Q: What does phonons alone in r2SCAN, at 300 K give for BSc5Se4 (R-3m) (spin-orbit: if heavy)?
A: The intrinsic (phonon-limited) resistivity ρ_e-ph at room temperature (r²SCAN plus SOC correction, if any) is 67.85 micro-ohm cm and the r2SCAN electron mean free path at room temperature, including any spin-orbit correction is 4.2 nm.

Task: estimate the the Boltzmann equation for a metal (on r2SCAN's electron-phonon coupling, with PBEsol's spin-orbit correction) result for Ta2N (P-3m1) (spin-orbit: if heavy).
Answer: intrinsic (phonon-limited) resistivity ρ_e-ph at room temperature (r²SCAN plus SOC correction, if any) 19.30 micro-ohm cm, electrical resistivity due to phonon scattering at room temperature in the direction of highest conductivity (r²SCAN plus any spin-orbit coupling correction) 13.52 micro-ohm cm, resistivity anisotropy ρ_max/ρ_min (r2SCAN, with any spin-orbit correction) 1.82, r2SCAN electron mean free path at room temperature, including any spin-orbit correction 5.5 nm, r2SCAN Drude scattering time τ of electrons at room temperature, including any SOC correction 6.7 fs and electrical resistivity of a square nanowire 8 nm wide at room temperature (r2SCAN, with any SOC correction) 22.5 micro-ohm cm

Q: What does phonons alone in r2SCAN, at 300 K give for C4Nb4Ti (C2/m) (spin-orbit: if heavy)?
A: The intrinsic (phonon-limited) resistivity ρ_e-ph at room temperature (r²SCAN plus SOC correction, if any) is 21.77 micro-ohm cm and the r2SCAN electron mean free path at room temperature, including any spin-orbit correction is 8.8 nm.

Task: estimate the phonons alone in r2SCAN, at 300 K result for As3Nb2 (C2/m) (spin-orbit: if heavy).
Answer: intrinsic (phonon-limited) resistivity ρ_e-ph at room temperature (r²SCAN plus SOC correction, if any) 89.99 micro-ohm cm and r2SCAN electron mean free path at room temperature, including any spin-orbit correction 3.6 nm

Q: What does phonons alone in r2SCAN, at 300 K give for NZr4 (P-3m1) (spin-orbit: if heavy)?
A: The intrinsic (phonon-limited) resistivity ρ_e-ph at room temperature (r²SCAN plus SOC correction, if any) is 74.70 micro-ohm cm and the r2SCAN electron mean free path at room temperature, including any spin-orbit correction is 2.0 nm.

Task: estimate the the Boltzmann equation for a metal (on r2SCAN's electron-phonon coupling, with PBEsol's spin-orbit correction) result for HfNbInC (P63mc) (spin-orbit: if heavy).
Answer: intrinsic (phonon-limited) resistivity ρ_e-ph at room temperature (r²SCAN plus SOC correction, if any) 31.16 micro-ohm cm, phonon-limited resistivity along the most conductive direction at room temperature 28.42 micro-ohm cm, ratio of the largest to the smallest principal resistivity 1.36, r2SCAN electron mean free path at room temperature, including any spin-orbit correction 11.1 nm, r2SCAN Drude scattering time τ of electrons at room temperature, including any SOC correction 18.7 fs and electrical resistivity of a square nanowire 8 nm wide at room temperature (r2SCAN, with any SOC correction) 59.9 micro-ohm cm

Task: estimate the phonons alone in r2SCAN, at 300 K result for Sc3Se2Si (P-3m1) (spin-orbit: if heavy).
Answer: intrinsic (phonon-limited) resistivity ρ_e-ph at room temperature (r²SCAN plus SOC correction, if any) 27.99 micro-ohm cm and r2SCAN electron mean free path at room temperature, including any spin-orbit correction 7.2 nm

Task: estimate the the Boltzmann equation for a metal (on r2SCAN's electron-phonon coupling, with PBEsol's spin-orbit correction) result for Cu2PtSc (I4/mmm) (spin-orbit: if heavy).
Answer: intrinsic (phonon-limited) resistivity ρ_e-ph at room temperature (r²SCAN plus SOC correction, if any) 10.97 micro-ohm cm, electrical resistivity due to phonon scattering at room temperature in the direction of highest conductivity (r²SCAN plus any spin-orbit coupling correction) 9.95 micro-ohm cm, resistivity anisotropy ρ_max/ρ_min (r2SCAN, with any spin-orbit correction) 1.39, r2SCAN electron mean free path at room temperature, including any spin-orbit correction 13.5 nm, r2SCAN Drude scattering time τ of electrons at room temperature, including any SOC correction 17.8 fs and electrical resistivity of a square nanowire 8 nm wide at room temperature (r2SCAN, with any SOC correction) 18.5 micro-ohm cm

Task: estimate the the Boltzmann equation for a metal (on r2SCAN's electron-phonon coupling, with PBEsol's spin-orbit correction) result for B3TiW (Cmcm) (spin-orbit: if heavy).
Answer: intrinsic (phonon-limited) resistivity ρ_e-ph at room temperature (r²SCAN plus SOC correction, if any) 15.42 micro-ohm cm, electrical resistivity due to phonon scattering at room temperature in the direction of highest conductivity (r²SCAN plus any spin-orbit coupling correction) 14.03 micro-ohm cm, resistivity anisotropy ρ_max/ρ_min (r2SCAN, with any spin-orbit correction) 1.33, r2SCAN electron mean free path at room temperature, including any spin-orbit correction 9.0 nm, τ_Drude(300 K) 14.1 fs and electrical resistivity of a square nanowire 8 nm wide at room temperature (r2SCAN, with any SOC correction) 27.2 micro-ohm cm

Task: estimate the the Boltzmann equation for a metal (on r2SCAN's electron-phonon coupling, with PBEsol's spin-orbit correction) result for Be2HgZr2 (Cmmm) (spin-orbit: if heavy).
Answer: intrinsic (phonon-limited) resistivity ρ_e-ph at room temperature (r²SCAN plus SOC correction, if any) 34.65 micro-ohm cm, phonon-limited resistivity along the most conductive direction at room temperature 32.14 micro-ohm cm, ratio of the largest to the smallest principal resistivity 1.22, r2SCAN electron mean free path at room temperature, including any spin-orbit correction 6.3 nm, r2SCAN Drude scattering time τ of electrons at room temperature, including any SOC correction 12.7 fs and electrical resistivity of a square nanowire 8 nm wide at room temperature (r2SCAN, with any SOC correction) 46.9 micro-ohm cm

Q: What does phonons alone in r2SCAN, at 300 K give for GePdY2 (Amm2) (spin-orbit: if heavy)?
A: The intrinsic (phonon-limited) resistivity ρ_e-ph at room temperature (r²SCAN plus SOC correction, if any) is 41.06 micro-ohm cm and the r2SCAN electron mean free path at room temperature, including any spin-orbit correction is 6.7 nm.

Task: estimate the the Boltzmann equation for a metal (on r2SCAN's electron-phonon coupling, with PBEsol's spin-orbit correction) result for Hf2N3Y (P6_3/mmc) (spin-orbit: if heavy).
Answer: intrinsic (phonon-limited) resistivity ρ_e-ph at room temperature (r²SCAN plus SOC correction, if any) 24.14 micro-ohm cm, electrical resistivity due to phonon scattering at room temperature in the direction of highest conductivity (r²SCAN plus any spin-orbit coupling correction) 17.90 micro-ohm cm, resistivity anisotropy ρ_max/ρ_min (r2SCAN, with any spin-orbit correction) 1.63, r2SCAN electron mean free path at room temperature, including any spin-orbit correction 7.4 nm, r2SCAN Drude scattering time τ of electrons at room temperature, including any SOC correction 9.0 fs and electrical resistivity of a square nanowire 8 nm wide at room temperature (r2SCAN, with any SOC correction) 28.3 micro-ohm cm

Task: estimate the phonons alone in r2SCAN, at 300 K result for V8Rh (R-3) (spin-orbit: if heavy).
Answer: intrinsic (phonon-limited) resistivity ρ_e-ph at room temperature (r²SCAN plus SOC correction, if any) 25.49 micro-ohm cm and r2SCAN electron mean free path at room temperature, including any spin-orbit correction 3.5 nm

Q: What does phonons alone in r2SCAN, at 300 K give for GaRh6Zn5 (C2/m) (spin-orbit: if heavy)?
A: The intrinsic (phonon-limited) resistivity ρ_e-ph at room temperature (r²SCAN plus SOC correction, if any) is 4.51 micro-ohm cm and the r2SCAN electron mean free path at room temperature, including any spin-orbit correction is 20.9 nm.

Task: estimate the the Boltzmann equation for a metal (on r2SCAN's electron-phonon coupling, with PBEsol's spin-orbit correction) result for C2HfNb2 (R-3m) (spin-orbit: if heavy).
Answer: intrinsic (phonon-limited) resistivity ρ_e-ph at room temperature (r²SCAN plus SOC correction, if any) 17.83 micro-ohm cm, electrical resistivity due to phonon scattering at room temperature in the direction of highest conductivity (r²SCAN plus any spin-orbit coupling correction) 16.88 micro-ohm cm, resistivity anisotropy ρ_max/ρ_min (r2SCAN, with any spin-orbit correction) 1.19, r2SCAN electron mean free path at room temperature, including any spin-orbit correction 13.3 nm, τ_Drude(300 K) 21.1 fs and electrical resistivity of a square nanowire 8 nm wide at room temperature (r2SCAN, with any SOC correction) 41.1 micro-ohm cm

Task: estimate the phonons alone in r2SCAN, at 300 K result for RhSiZr4 (I422) (spin-orbit: if heavy).
Answer: intrinsic (phonon-limited) resistivity ρ_e-ph at room temperature (r²SCAN plus SOC correction, if any) 92.66 micro-ohm cm and r2SCAN electron mean free path at room temperature, including any spin-orbit correction 2.6 nm

Q: What does phonons alone in r2SCAN, at 300 K give for AlCa3Ga3 (Imm2) (spin-orbit: if heavy)?
A: The intrinsic (phonon-limited) resistivity ρ_e-ph at room temperature (r²SCAN plus SOC correction, if any) is 55.09 micro-ohm cm and the r2SCAN electron mean free path at room temperature, including any spin-orbit correction is 3.7 nm.

Q: What does phonons alone in r2SCAN, at 300 K give for Ba2Nb5O9 (P4/mmm) (spin-orbit: if heavy)?
A: The intrinsic (phonon-limited) resistivity ρ_e-ph at room temperature (r²SCAN plus SOC correction, if any) is 23.87 micro-ohm cm and the r2SCAN electron mean free path at room temperature, including any spin-orbit correction is 14.1 nm.

Task: estimate the the Boltzmann equation for a metal (on r2SCAN's electron-phonon coupling, with PBEsol's spin-orbit correction) result for BeCu4Lu (P-6m2) (spin-orbit: if heavy).
Answer: intrinsic (phonon-limited) resistivity ρ_e-ph at room temperature (r²SCAN plus SOC correction, if any) 15.16 micro-ohm cm, electrical resistivity due to phonon scattering at room temperature in the direction of highest conductivity (r²SCAN plus any spin-orbit coupling correction) 12.43 micro-ohm cm, resistivity anisotropy ρ_max/ρ_min (r2SCAN, with any spin-orbit correction) 1.37, electron λ_mfp(300 K) 6.02 nm, r2SCAN Drude scattering time τ of electrons at room temperature, including any SOC correction 8.0 fs and electrical resistivity of a square nanowire 8 nm wide at room temperature (r2SCAN, with any SOC correction) 17.8 micro-ohm cm

Q: What does the Boltzmann equation for a metal (on r2SCAN's electron-phonon coupling, with PBEsol's spin-orbit correction) give for Hf3ZrN4 (R-3m) (spin-orbit: if heavy)?
A: The intrinsic (phonon-limited) resistivity ρ_e-ph at room temperature (r²SCAN plus SOC correction, if any) is 19.08 micro-ohm cm, the phonon-limited resistivity along the most conductive direction at room temperature is 18.26 micro-ohm cm, the ratio of the largest to the smallest principal resistivity is 1.15, the r2SCAN electron mean free path at room temperature, including any spin-orbit correction is 4.3 nm, the r2SCAN Drude scattering time τ of electrons at room temperature, including any SOC correction is 4.1 fs and the electrical resistivity of a square nanowire 8 nm wide at room temperature (r2SCAN, with any SOC correction) is 27.3 micro-ohm cm.

Task: estimate the phonons alone in r2SCAN, at 300 K result for Ga4Na3Rh4 (I-43m) (spin-orbit: if heavy).
Answer: intrinsic (phonon-limited) resistivity ρ_e-ph at room temperature (r²SCAN plus SOC correction, if any) 73.54 micro-ohm cm and r2SCAN electron mean free path at room temperature, including any spin-orbit correction 3.7 nm

Task: estimate the phonons alone in r2SCAN, at 300 K result for ScMg2Rh3 (P4/mmm) (spin-orbit: if heavy).
Answer: intrinsic (phonon-limited) resistivity ρ_e-ph at room temperature (r²SCAN plus SOC correction, if any) 4.42 micro-ohm cm and r2SCAN electron mean free path at room temperature, including any spin-orbit correction 23.9 nm

Task: estimate the phonons alone in r2SCAN, at 300 K result for Mo13Nb3 (R-3m) (spin-orbit: if heavy).
Answer: intrinsic (phonon-limited) resistivity ρ_e-ph at room temperature (r²SCAN plus SOC correction, if any) 5.88 micro-ohm cm and r2SCAN electron mean free path at room temperature, including any spin-orbit correction 15.8 nm

Task: estimate the phonons alone in r2SCAN, at 300 K result for C2Nb2Zr (R-3m) (spin-orbit: if heavy).
Answer: intrinsic (phonon-limited) resistivity ρ_e-ph at room temperature (r²SCAN plus SOC correction, if any) 18.14 micro-ohm cm and r2SCAN electron mean free path at room temperature, including any spin-orbit correction 12.9 nm